Computed values

r2SCAN+rVV10 predicts that RuCp2 adsorbed on chlorinated α-Al2O3(0001), with 5.1 terminal Cl and 5.1 bridging OH per nm² (coverage 0.73 per nm², intact) has a shortest nonbonded Ru···Cl distance between adsorbate Ru and surface Cl of 3.99 Å.